Simulation summary

compound	symmetry	case	theory	remark	result
Ta2Al	Cmcm, no. 63	-	hybrid DFT (HSE06)	-	D(E) averaged from about 0.2 eV below to about 0.2 eV above E_F 0.483 states/eV per atom
beta-indium monochloride	Cmcm, no. 63	-	DFT-PBEsol	without LO-TO splitting	top zone-centre optical mode 132 cm^-1
Cu2InAlSe4	I-42m, no. 121	-	hybrid DFT (HSE06)	-	effective mass of electrons 0.13 m_0
B2 TiRu	Pm-3m, no. 221	[001]–[110] shear strain: +2.25%	vdW-DF2	-	lowest zone-centre optic mode frequency (negative when imaginary) 193.5 cm^-1
CaCu2Sn2	C2/m, no. 12	-	BLYP	-	D(E) averaged from about 0.2 eV below to about 0.2 eV above E_F 0.418 states/eV per atom
Hg3CdS2Se2	Cmm2, no. 35	-	DFT (r2SCAN)	-	lowest zone-centre optic mode frequency (negative when imaginary) 13.63 cm^-1
Ca2CuIn	P4/mmm, no. 123	-	r²SCAN-L	-	D(E) averaged from about 0.2 eV below to about 0.2 eV above E_F 0.684 states/eV per atom
S	P3221	+2.4% shear strain between [1-100] and [11-20]	rVV10	-	lowest zone-centre optic mode frequency (negative when imaginary) 19.21 cm^-1
Na2AcYS4	P2/m	-	hybrid DFT (HSE06)	-	lowest zone-centre optic mode frequency (negative when imaginary) 59.32 cm^-1
BaSr2Pb3S6	C2/m	-	MACE-MPA-0+D3(BJ) (machine-learned potential)	-	E_f -1.44 eV atom⁻¹
antiperovskite Sr3SnO	-	-	PBEsol+D3	-	volume per atom 25.9 A^3/atom
Be3CdTe4	P-43m, no. 215	same cell size and shape as Be3ZnTe4	PET-OMAD-S (machine-learned potential)	without LO-TO splitting	top zone-centre optical mode 501 cm^-1
AuSn2Sb	R-3m, no. 166	-	DFT (LDA)	-	volume per atom 24.6 A^3/atom
MoSi2-type AlAu2	-	-	PET-OMat-S (machine-learned potential)	-	lowest zone-centre optic mode frequency (negative when imaginary) 76.60 cm^-1
NaAgYInI6	R3, no. 146	ε_biax = -2% in the (0001) plane	DFT-PBEsol	-	lowest zone-centre optic mode frequency (negative when imaginary) 23.95 cm^-1
MgGaAlSe2Te2	C2	-	PET-MAD-S 1.6 (machine-learned potential)	-	volume per atom 29.0 A^3/atom
Pd2AgZn	Fm-3m, no. 225	P = 16 GPa	rSCAN	-	D(E) averaged from about 0.2 eV below to about 0.2 eV above E_F 0.159 states/eV per atom; mean magnitude of the group velocity on the Fermi surface 10.80 10⁵ m/s
AlGaPBi	Cc	-	rev-vdW-DF2	doubtful: it includes the strain energy of another functional's geometry	energy of mixing ΔE_mix (reference states: Al2PBi and Ga2PBi, both in space group I-42d) 2.765 meV per atom
CaNi3Al2	P6/mmm, no. 191	-	DFT (LDA)	-	E_f -0.52 eV atom⁻¹
GeSi2	P-3m1, no. 164	P = 1 GPa	B3PW91	-	computed energy band gap 1.58 eV
CaCu4Sn	F-43m, no. 216	-	hybrid DFT (HSE06)	-	longitudinal acoustic velocity (polycrystalline average) 4.581 km/s; transverse acoustic velocity v_T in polycrystalline form 2.613 km/s; Debye temperature Θ_D from the average sound velocity 343.2 K
RbRhF6	R-3m	-	hybrid DFT (HSE06)	-	E_f -1.94 eV atom⁻¹
GaAl2N2Sb	P21	-	DFT (LDA)	-	effective mass of electrons 0.27 m_0
Ge2Sn3	R3m, no. 160	-	PET-MAD-S 1.6 (machine-learned potential)	-	lowest zone-centre optic mode frequency (negative when imaginary) 28.19 cm^-1
YAuO2	R-3m	-	DFT-PBEsol	-	volume per atom 16.2 A^3/atom
Sc2Cl2I3Br	P1, no. 1	-	r²SCAN+rVV10	doubtful: it includes the strain energy of another functional's geometry	E_f -2.05 eV atom⁻¹
D019 Fe3Sn	-	under uniaxial strain of +1% in the [1-100] direction, other dimensions fixed	PBEsol+DMFT	-	computed energy band gap 0.00 eV
KInCl4	I-4, no. 82	-	DFT (LDA)	-	lowest zone-centre optic mode frequency (negative when imaginary) -49.84 cm^-1
Hg2Mg3S3Te2	R3m	-	MACE-MPA-0 (machine-learned potential)	-	volume per atom 29.0 A^3/atom
Rh5Ni	P4/mmm	at 4 GPa	DFT (r2SCAN)	-	computed energy band gap 0.00 eV
MgAg2Al2	C2/m, no. 12	P = 4.5 GPa	r²SCAN+rVV10	-	volume per atom 16.4 A^3/atom
Hg6ZnS2Se5	R3m, no. 160	[0001]–[1-100] shear strain: +1.12%	Stillinger-Weber (force field)	-	strain energy 0.190 meV per atom; shear stress 0.196 GPa